DFT results

an O vacancy with added H and OH near the interface of amorphous SiO2 on amorphous InGaZnO4 (model 2), 5.7 Å into the amorphous SiO2 from interface 1
functional: r2SCAN
remark: one site in one model; this method missed its lab check
d(O-H), q = 0: 0.962 angstrom
ωe of the O-H stretch, charge state 0: 3816 cm-1
anharmonic O–H stretching frequency, charge state 0: 3647 cm-1
O-D stretch frequency in the harmonic approximation, charge state 0: 2778 cm-1
O-D stretch frequency including anharmonicity, defect charge 0: 2688 cm-1

substitutional Sn on an Zn site with added H near the amorphous Al2O3/amorphous InGaZn4O7 interface, d_int = 2.3 Å (in a-InGaZn4O7, from interface #1)
functional: r2SCAN
remark: one site in one model; this method missed its lab check
d(O-H), q = +3: 0.988 angstrom
ωe of the O-H stretch, charge state +3: 3246 cm-1
anharmonic O–H stretching frequency, charge state +3: 2922 cm-1
O-D stretch frequency in the harmonic approximation, charge state +3: 2363 cm-1
O-D stretch frequency including anharmonicity, defect charge +3: 2194 cm-1